First-principles data

RPBE predicts that the (10-11) surface of WC-type VN [P-6m2] has a RPBE E_ads(N2, molecular) of -0.81 eV.